At the PET-OMat-S (machine-learned potential) level, AgCu (P63/mmc) (remark: without LO-TO splitting) shows a maximum zone-center phonon frequency (no LO-TO splitting) of 266 cm-1.